Relaxed structures from a DFT study of a Ge dangling bond (backed by two Ge and one Si) near the interface of SiO2 on relaxed Si0.25Ge0.75(001)

They can include metastable forms and reference structures, such as a clean host or a free molecule. Learned potentials proposed many of the starting structures, and made any amorphous part.

A reaction's end (ClGe70H4O72Si66, net moment 1 μB), relaxed in r2SCAN:
213
Lattice="11.2212 0 0 0 11.2212 0 0.0683 0.5976 30.4881" pbc="T T T"
O 10.601 5.564 0.114
O 11.142 0.305 0.362
O 3.537 11.113 0.441
Ge 6.679 1.082 0.516
Ge 1.69 7.422 0.483
O 5.319 9.266 0.488
Si 4.817 4.848 0.701
Si 6.706 6.408 0.735
Si 0.967 1.483 0.81
Si 10.101 10.351 0.836
Si 9.638 4.52 0.903
Si 5.876 8.363 1.743
Si 2.755 0.379 1.831
Ge 5.716 2.961 1.884
Ge 2.923 5.816 1.875
Ge 0.127 8.639 1.971
Ge 8.37 0.159 2.062
Ge 11.05 3.04 2.098
Ge 8.33 5.777 2.34
Ge 4.214 1.602 3.299
Ge 1.469 4.399 3.324
Ge 4.305 7.255 3.304
Ge 7.05 9.807 3.343
Ge 1.596 10.024 3.33
Ge 9.888 7.281 3.438
Ge 9.73 1.597 3.524
Ge 7.036 4.198 3.583
Si 2.857 3.003 4.738
Ge 5.601 11.308 4.695
Ge 0.052 0.134 4.755
Ge 5.583 5.738 4.797
Ge 0.05 5.778 4.781
Si 2.928 8.621 4.758
Si 8.493 8.61 4.84
Si 8.45 2.94 4.99
Ge 1.462 1.594 6.127
Ge 1.485 7.22 6.131
Ge 7.01 1.489 6.194
Si 4.188 4.357 6.175
Si 9.875 4.378 6.205
Ge 7.078 7.161 6.151
Si 4.244 9.973 6.164
Si 9.867 9.983 6.181
Ge 5.648 8.591 7.544
Ge 2.859 0.155 7.551
Ge 0.049 2.98 7.566
Ge 5.599 2.956 7.557
Ge 2.833 5.768 7.566
Ge 8.473 5.759 7.584
Ge 0.038 8.592 7.565
Ge 8.473 11.346 7.588
Ge 4.215 1.576 9.017
Ge 9.857 1.575 8.994
Ge 7.06 4.329 8.988
Ge 1.449 4.358 9.008
Ge 4.235 7.193 8.978
Ge 9.842 7.194 9.01
Ge 1.463 9.971 9.003
Ge 7.064 9.95 9.004
Si 2.853 2.992 10.403
Si 8.481 2.966 10.384
Ge 5.62 5.749 10.379
Ge 11.223 5.736 10.407
Si 2.866 8.581 10.392
Si 8.444 8.585 10.398
Ge 0.033 11.371 10.418
Ge 5.647 11.373 10.408
Si 9.815 9.958 11.744
Ge 1.471 1.608 11.8
Ge 7.093 1.595 11.79
Si 9.827 4.325 11.782
Si 4.221 4.364 11.77
Ge 1.459 7.153 11.759
Ge 7.037 7.177 11.772
Si 4.245 9.958 11.759
Ge 8.428 5.72 13.147
Ge 11.188 8.539 13.091
Ge 5.664 3.05 13.161
Ge 11.247 3.004 13.22
Ge 2.831 5.711 13.205
Ge 5.594 8.568 13.19
Ge 2.912 11.382 13.154
Ge 8.492 11.362 13.187
Ge 1.395 9.955 14.421
Ge 4.346 1.603 14.579
Ge 9.847 1.597 14.639
Ge 9.841 7.084 14.556
Ge 4.143 7.183 14.634
Ge 7.091 9.916 14.58
Ge 1.452 4.338 14.73
Ge 7.003 4.457 14.684
Si 8.512 8.522 15.932
Si 2.668 8.592 15.918
Si 2.888 2.866 16.047
Si 8.432 3.017 15.989
Ge 0.088 11.342 15.957
Ge 5.762 11.362 15.998
Ge 11.246 5.813 16.14
Ge 5.565 5.916 16.14
Ge 3.777 10.364 17.031
Si 2.047 0.853 17.129
Si 10.313 9.507 17.113
Si 7.218 1.548 17.34
Si 0.842 7.833 17.259
Si 4.266 4.296 17.384
Si 7.058 7.384 17.425
Ge 9.905 4.205 17.493
H 10.924 3.16 17.975
O 8.423 0.898 18.284
O 7.732 6.266 18.386
Si 5.553 2.67 18.544
O 3.294 5.083 18.498
O 6.489 8.546 18.456
H 3.979 10.009 18.5
O 9.893 9.933 18.652
O 1.871 0.794 18.79
O 1.036 7.713 18.91
O 4.372 1.614 18.99
Si 8.883 5.509 19.228
Si 9.009 11.078 19.379
Si 2.931 1.59 19.726
O 0.888 5.228 19.656
O 2.267 3.044 19.836
Si 2.377 4.627 19.757
O 9.944 6.628 19.755
O 6.247 3.184 19.915
Si 0.324 6.716 19.971
Si 6.65 9.155 19.952
O 7.705 10.374 20.041
O 9.968 0.613 20.465
O 8.162 4.849 20.531
O 5.206 9.689 20.492
Si 6.715 4.278 20.99
O 5.578 5.43 21.034
O 7.141 7.998 20.996
O 3.185 1.011 21.197
O 2.981 5.116 21.162
O 3.954 7.51 21.262
O 0.65 7.166 21.481
Si 4.218 5.976 21.702
Si 4.411 8.989 21.73
Si 10.555 11.464 21.942
O 3.124 9.834 22.197
O 10.044 9.951 22.167
O 0.945 11.451 22.181
O 6.849 3.51 22.39
Si 2.553 11.347 22.381
Si 6.927 7.98 22.606
O 5.527 8.769 22.914
O 9.905 1.239 23.028
Si 0.493 6.912 23.066
O 6.892 6.465 23.156
O 4.217 5.828 23.312
O 11.012 5.494 23.384
O 8.134 8.673 23.375
Si 9.651 9.147 23.5
O 10.743 8.005 23.73
O 3.084 0.645 23.82
O 1.926 7.007 23.788
Si 6.564 3.052 23.906
O 5.184 2.232 24.038
O 7.712 2.003 24.337
O 9.856 3.459 24.346
Si 9.323 1.957 24.352
Si 3.204 6.321 24.48
Si 10.131 4.997 24.649
Si 7.165 5.919 24.664
O 6.555 4.418 24.799
O 8.766 5.842 24.846
O 9.643 10.077 24.784
Si 4.075 1.398 24.864
O 2.788 5.043 25.361
O 3.927 7.424 25.408
O 9.803 1.223 25.714
O 3.187 2.469 25.675
O 6.512 6.988 25.706
O 10.976 5.149 26.011
Si 10.208 10.909 26.007
O 4.756 11.614 25.954
O 0.602 10.776 26.107
Si 3.222 3.898 26.405
Si 5.177 7.618 26.417
H 8.319 3.249 26.81
O 5.231 9.184 26.835
O 4.664 4.22 27.059
Si 4.502 10.594 27.201
O 2.895 10.426 27.34
O 9.577 10.293 27.365
Si 1.419 11.03 27.488
O 2.203 3.85 27.632
Si 10.744 5.084 27.601
O 1.337 1.385 27.792
O 4.952 6.756 27.77
O 9.256 5.622 27.971
O 10.954 3.565 28.164
Si 5.226 5.213 28.198
O 6.798 4.877 28.314
O 0.613 6.088 28.278
Si 1.188 2.869 28.389
Si 10.307 9.745 28.699
O 0.641 10.242 28.672
O 4.999 11.137 28.664
O 10.371 8.146 28.855
Cl 7.736 1.919 29.056
Si 8.078 5.494 29.067
Si 0.204 7.077 29.499
O 4.516 5.002 29.639
O 7.564 6.905 29.744
O 1.577 2.824 29.95
O 9.509 10.34 29.963
O 8.637 4.542 30.274
Si 5.05 11.295 30.292
H 2.762 9.043 30.445

A reaction's end (ClGe70H4O72Si66, net moment 1 μB), relaxed in r2SCAN:
213
Lattice="11.2212 0 0 0 11.2212 0 0.0683 0.5976 30.4881" pbc="T T T"
O 10.531 5.57 0.094
O 11.14 0.312 0.351
Ge 6.67 1.219 0.525
Ge 1.652 7.418 0.48
O 5.388 9.304 0.464
O 3.568 11.118 0.456
Si 4.784 4.835 0.717
Si 6.684 6.385 0.731
Si 0.975 1.48 0.809
Si 10.076 10.373 0.812
Si 9.618 4.484 0.891
Si 5.889 8.375 1.722
Si 2.757 0.374 1.831
Ge 2.899 5.826 1.876
Ge 8.343 0.204 2.022
Ge 5.654 2.959 1.95
Ge 0.087 8.646 1.957
Ge 11.055 3.039 2.097
Ge 8.304 5.743 2.333
Ge 4.165 1.601 3.341
Ge 1.454 4.409 3.332
Ge 4.297 7.272 3.287
Ge 7.047 9.828 3.323
Ge 1.573 10.022 3.317
Ge 9.857 7.269 3.421
Ge 9.715 1.6 3.513
Ge 7.003 4.199 3.607
Ge 0.035 0.138 4.749
Si 2.912 8.625 4.748
Ge 5.589 11.309 4.692
Si 2.819 3.01 4.764
Ge 0.028 5.785 4.779
Ge 5.561 5.755 4.802
Si 8.477 8.614 4.826
Si 8.437 2.939 4.989
Ge 1.431 1.596 6.14
Ge 1.472 7.223 6.125
Ge 7.059 7.174 6.149
Ge 6.998 1.488 6.193
Si 4.17 4.365 6.179
Si 9.857 4.381 6.205
Si 4.228 9.976 6.159
Si 9.854 9.981 6.173
Ge 2.844 0.159 7.548
Ge 5.63 8.597 7.545
Ge 0.023 2.984 7.575
Ge 5.588 2.961 7.554
Ge 2.816 5.773 7.569
Ge 8.457 5.766 7.58
Ge 0.028 8.595 7.561
Ge 8.461 11.343 7.584
Ge 4.204 1.579 9.014
Ge 9.838 1.573 8.997
Ge 7.049 4.333 8.986
Ge 1.435 4.36 9.009
Ge 4.221 7.196 8.979
Ge 9.831 7.196 9.007
Ge 1.452 9.973 9.001
Ge 7.051 9.952 9.004
Si 2.843 2.995 10.401
Si 8.466 2.967 10.385
Ge 11.212 5.739 10.407
Ge 5.608 5.751 10.378
Si 2.855 8.585 10.393
Si 8.434 8.587 10.396
Ge 0.023 11.373 10.416
Ge 5.636 11.377 10.408
Si 9.806 9.959 11.743
Ge 1.462 1.609 11.798
Ge 7.081 1.598 11.793
Si 9.818 4.325 11.781
Si 4.212 4.366 11.77
Ge 1.45 7.155 11.76
Ge 7.029 7.178 11.769
Si 4.237 9.96 11.759
Ge 8.42 5.719 13.144
Ge 11.18 8.541 13.091
Ge 11.242 3.004 13.219
Ge 5.655 3.053 13.164
Ge 2.825 5.714 13.206
Ge 5.587 8.568 13.188
Ge 2.905 11.385 13.153
Ge 8.483 11.364 13.186
Ge 1.391 9.956 14.42
Ge 4.338 1.605 14.581
Ge 9.843 1.597 14.637
Ge 9.834 7.082 14.551
Ge 4.142 7.183 14.636
Ge 7.084 9.916 14.579
Ge 1.45 4.337 14.73
Ge 6.998 4.459 14.686
Si 8.508 8.52 15.927
Si 2.666 8.592 15.916
Si 8.429 3.018 15.986
Ge 0.084 11.343 15.958
Ge 5.755 11.363 15.997
Si 2.886 2.87 16.054
Ge 11.242 5.812 16.133
Ge 5.566 5.918 16.147
Ge 3.77 10.366 17.034
Si 2.042 0.857 17.132
Si 10.313 9.498 17.101
Si 7.218 1.544 17.334
Si 0.84 7.828 17.252
Si 4.274 4.295 17.394
Si 7.064 7.385 17.432
Ge 9.906 4.204 17.488
H 10.926 3.161 17.971
O 8.428 0.883 18.265
O 7.743 6.273 18.399
O 3.313 5.079 18.52
O 6.498 8.548 18.465
H 3.974 10.008 18.503
Si 5.562 2.662 18.55
O 9.887 9.91 18.644
O 1.866 0.804 18.794
O 1.036 7.707 18.902
O 4.374 1.607 18.982
Si 8.893 5.503 19.231
Si 9.017 11.069 19.362
Si 2.938 1.586 19.726
O 0.906 5.226 19.673
Si 2.395 4.627 19.779
O 9.955 6.614 19.774
O 2.287 3.043 19.864
O 6.247 3.157 19.936
Si 0.336 6.714 19.975
Si 6.664 9.158 19.96
O 7.717 10.379 20.047
O 9.998 0.61 20.427
O 8.173 4.828 20.527
O 5.221 9.69 20.504
Si 6.734 4.251 21.001
O 7.157 8.001 21.005
O 5.599 5.402 21.064
O 3.201 0.991 21.189
O 2.998 5.12 21.184
O 3.994 7.501 21.284
O 0.675 7.183 21.478
Si 4.243 5.966 21.725
Si 4.435 8.987 21.746
Si 10.574 11.465 21.906
O 10.049 9.957 22.135
O 3.141 9.823 22.212
O 0.959 11.444 22.183
O 6.897 3.481 22.403
Si 2.57 11.339 22.381
Si 6.949 7.984 22.616
O 5.555 8.782 22.93
O 9.906 1.261 22.966
Si 0.533 6.94 23.066
O 6.905 6.47 23.17
O 4.242 5.82 23.336
O 11.053 5.525 23.397
O 8.168 8.664 23.38
Si 9.678 9.162 23.48
O 10.789 8.042 23.727
O 3.108 0.652 23.813
O 1.968 7.036 23.784
Si 6.6 3.049 23.922
O 5.224 2.226 24.067
Si 9.373 1.973 24.307
O 9.842 3.492 24.278
O 7.749 1.993 24.387
Si 3.222 6.322 24.494
Si 10.151 5.014 24.638
Si 7.193 5.928 24.676
O 9.673 10.125 24.742
O 6.608 4.414 24.812
O 8.796 5.872 24.844
Si 4.091 1.395 24.871
O 2.767 5.041 25.351
O 3.949 7.403 25.444
O 9.912 1.254 25.654
O 3.198 2.469 25.671
O 6.536 6.984 25.726
O 10.975 5.099 26.016
Si 10.27 10.929 25.969
O 4.767 11.604 25.956
O 0.657 10.765 26.087
H 7.477 1.579 26.426
Si 3.209 3.901 26.399
Si 5.203 7.61 26.447
O 5.258 9.181 26.854
O 4.644 4.241 27.052
Si 4.525 10.591 27.219
O 9.615 10.314 27.317
O 2.92 10.409 27.352
Si 1.446 11.017 27.487
O 2.185 3.846 27.62
Si 10.726 5.053 27.605
Cl 7.509 1.783 27.697
O 1.352 1.372 27.792
O 4.993 6.751 27.804
O 9.223 5.563 27.949
O 10.947 3.538 28.175
Si 5.215 5.195 28.22
O 6.774 4.805 28.345
O 0.571 6.082 28.278
Si 1.19 2.854 28.391
Si 10.308 9.761 28.671
O 0.65 10.228 28.657
O 5.009 11.155 28.672
O 10.34 8.161 28.841
Si 8.064 5.432 29.068
Si 0.159 7.079 29.494
O 4.489 4.984 29.651
O 7.558 6.842 29.747
O 1.589 2.819 29.949
O 9.499 10.395 29.912
O 8.644 4.458 30.252
Si 5.097 11.347 30.299
H 2.726 9.035 30.435

A reaction's end (ClGe70H4O72Si66, net moment 1 μB), relaxed in r2SCAN:
213
Lattice="11.2212 0 0 0 11.2212 0 0.0683 0.5976 30.4881" pbc="T T T"
O 10.625 5.544 0.113
O 11.151 0.287 0.384
O 3.523 11.098 0.448
Ge 6.654 1.078 0.52
Ge 1.699 7.423 0.496
O 5.311 9.253 0.487
Si 4.829 4.843 0.693
Si 6.718 6.402 0.73
Si 0.964 1.48 0.817
Si 10.098 10.339 0.839
Si 9.647 4.508 0.895
Si 5.878 8.354 1.741
Si 2.749 0.376 1.839
Ge 5.708 2.957 1.892
Ge 2.932 5.807 1.871
Ge 0.124 8.63 1.977
Ge 8.367 0.159 2.052
Ge 11.047 3.033 2.105
Ge 8.336 5.766 2.334
Ge 4.21 1.597 3.305
Ge 1.471 4.394 3.323
Ge 4.31 7.245 3.304
Ge 7.049 9.805 3.337
Ge 1.591 10.02 3.333
Ge 9.887 7.27 3.44
Ge 9.725 1.589 3.525
Ge 7.04 4.193 3.582
Si 2.855 2.998 4.742
Ge 5.601 11.302 4.695
Ge 0.048 0.128 4.758
Ge 5.587 5.732 4.798
Ge 0.052 5.772 4.782
Si 2.928 8.615 4.755
Si 8.492 8.605 4.836
Si 8.45 2.934 4.991
Ge 1.46 1.59 6.129
Ge 1.486 7.215 6.131
Ge 7.009 1.484 6.195
Si 4.189 4.352 6.175
Si 9.877 4.372 6.206
Ge 7.078 7.157 6.151
Si 4.244 9.967 6.162
Si 9.865 9.976 6.182
Ge 2.858 0.15 7.55
Ge 5.648 8.586 7.544
Ge 0.048 2.975 7.569
Ge 5.598 2.951 7.558
Ge 2.834 5.764 7.566
Ge 8.474 5.755 7.583
Ge 0.038 8.587 7.565
Ge 8.473 11.341 7.589
Ge 4.214 1.571 9.017
Ge 9.856 1.571 8.995
Ge 7.06 4.326 8.987
Ge 1.45 4.354 9.009
Ge 4.235 7.189 8.978
Ge 9.842 7.19 9.01
Ge 7.063 9.946 9.005
Ge 1.463 9.967 9.003
Si 2.853 2.989 10.403
Si 8.48 2.963 10.384
Ge 5.62 5.746 10.379
Ge 11.224 5.733 10.407
Si 2.866 8.578 10.393
Si 8.443 8.581 10.398
Ge 0.033 11.368 10.418
Ge 5.646 11.369 10.408
Si 9.814 9.955 11.744
Ge 1.47 1.605 11.801
Ge 7.092 1.593 11.791
Si 9.826 4.323 11.782
Si 4.22 4.361 11.77
Ge 1.458 7.151 11.759
Ge 7.037 7.175 11.772
Si 4.244 9.956 11.76
Ge 8.428 5.719 13.148
Ge 11.187 8.537 13.091
Ge 5.663 3.048 13.162
Ge 11.246 3.002 13.22
Ge 2.83 5.709 13.205
Ge 5.593 8.566 13.191
Ge 2.912 11.38 13.154
Ge 8.49 11.36 13.187
Ge 1.394 9.955 14.421
Ge 4.344 1.602 14.58
Ge 9.845 1.597 14.638
Ge 9.838 7.085 14.557
Ge 4.141 7.183 14.633
Ge 7.089 9.916 14.581
Ge 1.45 4.338 14.73
Ge 7.001 4.457 14.684
Si 8.512 8.525 15.935
Si 2.667 8.592 15.917
Si 2.886 2.867 16.047
Si 8.43 3.017 15.987
Ge 0.086 11.343 15.957
Ge 5.761 11.363 16
Ge 11.243 5.814 16.139
Ge 5.564 5.917 16.14
Ge 3.774 10.365 17.032
Si 2.045 0.854 17.13
Si 10.311 9.512 17.117
Si 7.216 1.55 17.341
Si 0.838 7.835 17.257
Si 4.264 4.297 17.383
Si 7.055 7.389 17.425
Ge 9.901 4.206 17.492
H 10.92 3.161 17.973
O 8.423 0.903 18.286
O 7.73 6.271 18.388
Si 5.551 2.671 18.543
O 3.295 5.085 18.498
O 6.486 8.552 18.454
H 3.975 10.009 18.5
O 9.896 9.943 18.657
O 1.868 0.797 18.791
O 1.034 7.712 18.906
O 4.37 1.612 18.985
Si 8.879 5.51 19.227
Si 9.008 11.086 19.383
O 0.886 5.226 19.649
Si 2.93 1.591 19.725
O 2.271 3.045 19.838
Si 2.377 4.628 19.756
O 9.943 6.627 19.756
O 6.238 3.187 19.917
Si 0.323 6.713 19.966
Si 6.648 9.161 19.951
O 7.703 10.379 20.041
O 9.961 0.625 20.474
O 8.157 4.849 20.529
O 5.204 9.694 20.492
Si 6.709 4.282 20.989
O 5.574 5.435 21.033
O 7.139 8.003 20.993
O 3.187 1.012 21.195
O 2.977 5.121 21.161
O 3.95 7.515 21.262
O 0.657 7.162 21.475
Si 4.214 5.981 21.701
Si 4.409 8.993 21.73
Si 10.554 11.474 21.949
O 3.122 9.837 22.199
O 10.048 9.958 22.163
O 0.944 11.461 22.182
O 6.843 3.514 22.39
Si 2.551 11.352 22.382
Si 6.927 7.985 22.603
O 5.525 8.772 22.913
O 9.909 1.248 23.042
Si 0.49 6.902 23.058
O 6.897 6.47 23.152
O 4.214 5.832 23.311
O 11.007 5.481 23.367
O 8.132 8.685 23.37
Si 9.653 9.147 23.491
O 10.733 7.992 23.715
O 3.083 0.65 23.821
O 1.918 7 23.79
Si 6.56 3.06 23.907
O 5.185 2.233 24.042
O 7.712 2.019 24.342
Si 9.321 1.957 24.369
O 9.87 3.454 24.403
Si 3.203 6.325 24.482
Si 10.14 5.004 24.649
Si 7.168 5.924 24.66
O 6.556 4.425 24.799
O 8.769 5.839 24.842
O 9.662 10.077 24.773
Si 4.071 1.402 24.867
O 2.796 5.051 25.372
O 3.928 7.432 25.402
O 9.764 1.208 25.735
O 3.186 2.48 25.671
O 6.516 6.996 25.7
O 11 5.199 25.996
Si 10.197 10.9 26.015
O 4.744 11.617 25.961
O 0.592 10.803 26.116
Si 3.241 3.904 26.408
Si 5.179 7.621 26.412
O 5.236 9.186 26.833
O 4.691 4.219 27.044
Si 4.491 10.587 27.201
O 9.567 10.228 27.349
O 2.886 10.398 27.33
Si 1.423 11.035 27.491
Si 10.778 5.11 27.586
O 2.245 3.86 27.656
O 1.41 1.392 27.796
O 4.958 6.754 27.762
O 9.283 5.622 27.961
O 10.991 3.582 28.121
Si 5.251 5.212 28.183
O 6.827 4.89 28.279
O 0.641 6.106 28.279
Si 1.214 2.874 28.386
H 9.954 1.362 28.517
Si 10.306 9.738 28.701
O 0.633 10.254 28.672
O 4.978 11.128 28.669
O 10.381 8.141 28.881
Cl 7.622 1.953 29.021
Si 8.1 5.496 29.051
Si 0.222 7.076 29.511
O 4.553 4.99 29.628
O 7.579 6.899 29.74
O 1.558 2.83 29.957
O 9.502 10.337 29.962
O 8.652 4.535 30.257
Si 5.035 11.283 30.296
H 2.765 9.051 30.463

A reaction's end (ClGe70H3O72Si66), relaxed in r2SCAN:
212
Lattice="11.2212 0 0 0 11.2212 0 0.0683 0.5976 30.4881" pbc="T T T"
O 10.602 5.566 0.113
O 11.145 0.308 0.358
O 3.541 11.12 0.439
Ge 6.685 1.089 0.502
Ge 1.69 7.426 0.486
O 5.322 9.273 0.483
Si 4.818 4.847 0.697
Si 6.705 6.408 0.726
Si 0.967 1.489 0.808
Si 10.103 10.356 0.835
Si 9.637 4.521 0.899
Si 5.879 8.366 1.736
Si 2.756 0.384 1.828
Ge 5.718 2.962 1.882
Ge 2.925 5.816 1.871
Ge 0.126 8.644 1.971
Ge 8.371 0.166 2.056
Ge 11.049 3.043 2.098
Ge 8.328 5.78 2.335
Ge 4.216 1.605 3.297
Ge 1.47 4.402 3.321
Ge 4.308 7.256 3.3
Ge 7.052 9.81 3.336
Ge 1.599 10.028 3.327
Ge 9.887 7.282 3.434
Ge 9.73 1.599 3.523
Ge 7.038 4.2 3.58
Si 2.859 3.006 4.736
Ge 5.602 11.309 4.691
Ge 0.053 0.137 4.753
Ge 5.585 5.74 4.795
Ge 0.051 5.78 4.778
Si 2.93 8.623 4.754
Si 8.494 8.613 4.835
Si 8.452 2.942 4.988
Ge 1.464 1.597 6.125
Ge 1.486 7.222 6.127
Ge 7.079 7.165 6.148
Ge 7.01 1.491 6.191
Si 4.189 4.36 6.173
Si 9.877 4.381 6.203
Si 4.245 9.975 6.16
Si 9.868 9.985 6.178
Ge 2.86 0.157 7.547
Ge 5.649 8.593 7.542
Ge 0.05 2.983 7.565
Ge 5.6 2.958 7.555
Ge 2.834 5.771 7.564
Ge 8.475 5.762 7.582
Ge 0.04 8.594 7.562
Ge 8.474 11.348 7.585
Ge 4.216 1.578 9.014
Ge 9.857 1.577 8.992
Ge 7.061 4.332 8.985
Ge 1.451 4.361 9.007
Ge 4.236 7.195 8.976
Ge 9.843 7.197 9.008
Ge 1.465 9.974 9
Ge 7.065 9.953 9.002
Si 2.854 2.995 10.401
Si 8.482 2.97 10.382
Ge 11.225 5.739 10.405
Ge 5.621 5.752 10.377
Si 2.867 8.584 10.39
Si 8.445 8.588 10.396
Ge 0.034 11.374 10.415
Ge 5.648 11.376 10.406
Si 9.816 9.961 11.742
Ge 1.471 1.611 11.799
Ge 7.094 1.599 11.789
Si 9.827 4.329 11.78
Si 4.222 4.367 11.768
Ge 1.459 7.157 11.757
Ge 7.038 7.181 11.77
Si 4.246 9.961 11.758
Ge 8.429 5.724 13.147
Ge 11.189 8.543 13.089
Ge 11.248 3.008 13.218
Ge 5.665 3.054 13.16
Ge 2.832 5.716 13.203
Ge 5.595 8.572 13.189
Ge 2.913 11.386 13.153
Ge 8.492 11.365 13.185
Ge 1.396 9.959 14.419
Ge 4.346 1.608 14.578
Ge 9.847 1.602 14.637
Ge 9.84 7.09 14.555
Ge 4.143 7.188 14.633
Ge 7.091 9.921 14.58
Ge 1.453 4.343 14.728
Ge 7.003 4.462 14.684
Si 8.514 8.529 15.934
Si 2.668 8.597 15.918
Si 2.889 2.873 16.045
Si 8.432 3.022 15.987
Ge 0.088 11.348 15.955
Ge 5.763 11.368 15.998
Ge 11.246 5.82 16.137
Ge 5.565 5.921 16.14
Ge 3.777 10.371 17.03
Si 2.046 0.86 17.127
Si 10.314 9.516 17.114
Si 7.218 1.555 17.341
Si 0.84 7.84 17.259
Si 4.266 4.302 17.385
Si 7.059 7.39 17.426
Ge 9.906 4.21 17.49
H 10.927 3.166 17.971
O 8.424 0.906 18.286
O 7.733 6.27 18.385
Si 5.554 2.675 18.545
O 3.294 5.087 18.5
O 6.492 8.551 18.458
H 3.978 10.017 18.5
O 9.899 9.947 18.654
O 1.868 0.803 18.787
O 1.035 7.716 18.908
O 4.369 1.619 18.984
Si 8.883 5.511 19.226
Si 9.011 11.088 19.382
Si 2.929 1.595 19.723
O 0.888 5.233 19.658
O 2.268 3.048 19.841
Si 2.377 4.632 19.76
O 9.943 6.631 19.755
O 6.241 3.183 19.922
Si 0.323 6.72 19.97
Si 6.655 9.161 19.954
O 7.709 10.379 20.042
O 9.966 0.626 20.471
O 8.161 4.847 20.526
O 5.211 9.694 20.494
Si 6.715 4.28 20.992
O 5.58 5.434 21.033
O 7.145 8.003 20.998
O 3.185 1.01 21.191
O 2.983 5.121 21.164
O 3.958 7.514 21.26
O 0.648 7.173 21.48
Si 4.22 5.981 21.701
Si 4.415 8.992 21.731
Si 10.555 11.477 21.948
O 3.126 9.835 22.197
O 10.037 9.967 22.174
O 0.946 11.454 22.182
O 6.851 3.516 22.394
Si 2.554 11.349 22.378
Si 6.93 7.981 22.608
O 5.529 8.771 22.915
O 9.916 1.258 23.038
Si 0.49 6.918 23.065
O 6.896 6.466 23.157
O 4.222 5.835 23.312
O 11 5.503 23.381
O 8.138 8.671 23.38
Si 9.651 9.156 23.504
O 10.751 8.019 23.731
O 3.088 0.649 23.816
O 1.924 7.001 23.785
Si 6.565 3.058 23.911
O 5.182 2.244 24.042
O 7.709 2.005 24.343
Si 9.32 1.966 24.361
O 9.836 3.474 24.375
Si 3.203 6.318 24.479
Si 10.129 5.013 24.654
Si 7.167 5.927 24.667
O 6.568 4.422 24.807
O 9.637 10.089 24.787
Si 4.076 1.399 24.864
O 8.767 5.861 24.858
O 2.791 5.033 25.351
O 3.919 7.42 25.414
O 9.791 1.233 25.727
O 3.184 2.46 25.683
O 6.506 6.994 25.705
O 4.761 11.611 25.947
O 10.985 5.166 26.009
Si 10.201 10.919 26.012
O 0.595 10.788 26.107
Si 3.222 3.894 26.403
Si 5.171 7.616 26.42
O 5.223 9.183 26.839
O 4.664 4.215 27.056
Si 4.5 10.596 27.197
O 2.892 10.434 27.333
O 9.573 10.295 27.368
Si 1.415 11.036 27.487
O 2.201 3.855 27.63
Si 10.749 5.092 27.598
O 1.334 1.389 27.798
O 4.953 6.75 27.772
O 9.255 5.612 27.96
O 10.953 3.569 28.153
Si 5.229 5.206 28.194
O 6.802 4.868 28.301
O 0.614 6.093 28.281
Si 1.186 2.874 28.387
Si 10.306 9.746 28.699
O 0.64 10.241 28.669
O 4.997 11.143 28.659
O 10.367 8.147 28.856
Cl 7.742 1.92 29.044
Si 8.077 5.488 29.057
Si 0.204 7.082 29.501
O 4.524 4.991 29.636
O 7.561 6.898 29.734
O 1.573 2.835 29.95
O 9.509 10.342 29.965
O 8.639 4.541 30.268
Si 5.053 11.301 30.287
H 2.761 9.049 30.454
